{"formula": "NaCl-type PaP", "xc": "DFT (r2SCAN)", "magnetization M [μ_B/atom]": 0.00}
{"formula": "tetragonal WO3", "sg": "P4/nmm", "xc": "r2SCAN+D4", "magnetization M [μ_B/atom]": 0.00}
{"formula": "hexagonal In9HgNi2", "sg": "P6/mmm", "xc": "DFT (r2SCAN)", "magnetization M [μ_B/atom]": 0.00}
{"formula": "Sc2HfSe4", "sg": "Pm", "xc": "r2SCAN+rVV10", "remark": "the magnetic order is undecided", "magnetization M [μ_B/atom]": 0.01}
{"formula": "triclinic Pd5Cs6Se12", "sg": "P-1", "xc": "r2SCAN+rVV10", "magnetization M [μ_B/atom]": 0.00}
{"formula": "tetragonal In37ZnCdRh5", "sg": "P4", "xc": "DFT (r2SCAN)", "magnetization M [μ_B/atom]": 0.00}
{"formula": "monoclinic Rb2NO2I", "sg": "Cm", "xc": "r2SCAN+rVV10", "magnetization M [μ_B/atom]": 0.00}
{"formula": "Li2PdH2", "sg": "I4/mmm", "xc": "hybrid DFT (HSE06)", "magnetization M [μ_B/atom]": 0.00}
{"formula": "CaBr2O4", "sg": "C2/m", "xc": "DFT (r2SCAN)", "magnetization M [μ_B/atom]": 0.00}
{"formula": "cubic perovskite ThSrO3", "xc": "hybrid DFT (HSE06)", "magnetization M [μ_B/atom]": 0.00}
{"formula": "rhombohedral HfPbBa2O6", "sg": "R-3", "xc": "hybrid DFT (HSE06)", "magnetization M [μ_B/atom]": 0.00}
{"formula": "rhombohedral Cr5O12", "sg": "R-3", "xc": "r2SCAN+U", "magnetization M [μ_B/atom]": 0.00}
{"formula": "cubic GaPd3", "sg": "Pm-3m", "xc": "DFT (LDA)", "magnetization M [μ_B/atom]": 0.00}
{"formula": "tetragonal In2Tl2Sr", "sg": "I4/mmm", "xc": "DFT-PBEsol", "magnetization M [μ_B/atom]": 0.00}
{"formula": "triclinic Rb2PdC4N4", "sg": "P-1", "xc": "hybrid DFT (HSE06)", "magnetization M [μ_B/atom]": 0.00}
{"formula": "trigonal Y2SeI2", "sg": "P-3m1", "xc": "r2SCAN+rVV10", "magnetization M [μ_B/atom]": 0.00}
{"formula": "tetragonal ZnPt2Mn", "sg": "I4/mmm", "xc": "DFT-PBE", "magnetization M [μ_B/atom]": 0.00}
{"formula": "rhombohedral InMgBr3", "sg": "R-3", "xc": "r2SCAN+rVV10", "magnetization M [μ_B/atom]": 0.00}
{"formula": "tetragonal Cd2Pd2Mg", "sg": "I4/mmm", "xc": "DFT (r2SCAN)", "magnetization M [μ_B/atom]": 0.00}
{"formula": "hexagonal Ge2Sb2TeSe4", "sg": "P-3m1", "xc": "r2SCAN+D4", "magnetization M [μ_B/atom]": 0.00}
{"formula": "orthorhombic TiCu2Rb2Se4", "sg": "C222", "xc": "r2SCAN+rVV10", "magnetization M [μ_B/atom]": 0.00}
{"formula": "hexagonal Bi5TiLa3", "sg": "P63/mcm", "xc": "r2SCAN+rVV10", "magnetization M [μ_B/atom]": 0.00}
{"formula": "trigonal PbCd2As2", "sg": "P-3m1", "xc": "r2SCAN+rVV10", "magnetization M [μ_B/atom]": 0.00}
{"formula": "monoclinic ordered SnTe0.25Se0.75", "sg": "Pm", "xc": "vdW-DF3-opt2", "magnetization M [μ_B/atom]": 0.00}